ordered Sn0.5Si2.5N4 (space group F-43m, #216)
functional: GLLB-SC
theoretical bandgap energy: 5.87 eV

H4SnNCl3 (space group R3, #146), cell parameters taken from H4SnNBr3
functional: HSE06
theoretical bandgap energy: 4.12 eV